Simulation summary

With SCAN+rVV10, we obtain for the orthorhombic CsCNSe (100) surface (space group Pnma) (8.1 Å thin film) an ionization energy of 5.5 eV.
As measured, PbS (Fm-3m) has an ionisation energy of 5 eV (photoemission threshold). With LDA, we obtain for the hexagonal PbS (112̄0) surface (space group P6₃/mmc) (4.1 Å thin film) an ionization energy of 4.9 eV.